First-principles data

According to DFT-r2SCAN, a nearest-neighbor C_Si–V_Si pair in silicon (charge -2, C1 but nearly Cs symmetry, atom: the defect's C, with 3 Si as neighbours) (remark: the ground state's spin is unsure) has a largest eigenvalue of the on-site force-constant matrix (all other atoms held fixed) of 22.5 eV/Å², an on-site force constant along the intermediate principal axis (all other atoms fixed) of 22.2 eV/Å² and an on-site IFC (softest axis, other atoms fixed) of 4.55 eV/Å².
At the DFT-r2SCAN level, a nearest-neighbor C_Si–V_O pair in quartz (silica) (P3221) (charge -2, C1 symmetry, atom: the defect's C, with 2 O and 1 Si as neighbours) (remark: the structure may be metastable in r2SCAN) shows a largest eigenvalue of the on-site force-constant matrix (all other atoms held fixed) of 40.9 eV/Å², an on-site force constant along the intermediate principal axis (all other atoms fixed) of 25.2 eV/Å² and an on-site IFC (softest axis, other atoms fixed) of 4.05 eV/Å².
According to DFT-r2SCAN, a nearest-neighbor Si_Hf–H_i pair in monoclinic hafnium oxide (charge -1, C1 symmetry, atom: the defect's Si, with 1 H and 3 O as neighbours) has a largest eigenvalue of the on-site force-constant matrix (all other atoms held fixed) of 50.7 eV/Å², an on-site force constant along the intermediate principal axis (all other atoms fixed) of 41.8 eV/Å² and an on-site IFC (softest axis, other atoms fixed) of 33.8 eV/Å².
According to DFT-r2SCAN, interstitial N next to interstitial N in 4H-SiC (P63mc) (4H polytype, charge 0, C1 symmetry, atom: the defect's N with the shorter distance to its nearest C, with 1 C and 2 Si as neighbours) has a largest eigenvalue of the on-site force-constant matrix (all other atoms held fixed) of 71.8 eV/Å², an on-site force constant along the intermediate principal axis (all other atoms fixed) of 33.3 eV/Å² and an on-site IFC (softest axis, other atoms fixed) of 6.02 eV/Å².
At the DFT-r2SCAN level, a nearest-neighbor Mg_Si–Si_N pair in β-silicon nitride (charge +3, C1 but nearly Cs symmetry, atom: the defect's Si, with 4 N as neighbours) (remark: may depend on the cell's size and k-points) shows a largest eigenvalue of the on-site force-constant matrix (all other atoms held fixed) of 51.2 eV/Å², an on-site force constant along the intermediate principal axis (all other atoms fixed) of 35.8 eV/Å² and an on-site IFC (softest axis, other atoms fixed) of 19.7 eV/Å².